Calculated properties

NiPd5Ge2Si (space group Pm) by PBE → average distance from the Ni site to its 13 nearest neighbors 2.837 Å